At the HSE06 on r2SCAN+rVV10 geometries level, a parallel bilayer of CdI2-type ZnCl2 on HfS2 in AbC BcA stacking (sites lettered from the bottom, anions in capitals, strained to a common lattice) (remark: not checked against measurements) shows a VB edge position at Γ relative to E_vac on the upper side of -6.890 eV, a projected weight of the highest-energy valence band state on layer 1 from the bottom of 100 %, a projected weight of the highest-energy valence band state on layer 2 from the bottom of 0.00 %, a CBM energy at the M point referenced to the top-surface vacuum level of -4.950 eV, a share of the CBM partial charge density in layer 1 from the bottom of 100 % and a share of the CBM partial charge density in layer 2 from the bottom of 0.00 %. At the rev-vdW-DF2 with spin-orbit coupling level, a bilayer of α-In2Se3-type Al2Te3 (fourfold side down) on α-In2Se3-type Al2Te3 (fourfold side up) in AcBbA BaAcB stacking (bottom-up stacking notation, uppercase anions) (remark: not checked against measurements) shows a VB edge position at Γ relative to E_vac on the upper side of -5.642 eV, a projected weight of the highest-energy valence band state on layer 1 from the bottom of 50 %, a projected weight of the highest-energy valence band state on layer 2 from the bottom of 50 %, an E_CBM − E_vac(top) at 0.91 of the way from Γ to M of -4.935 eV, a share of the CBM partial charge density in layer 1 from the bottom of 50 % and a share of the CBM partial charge density in layer 2 from the bottom of 50 %.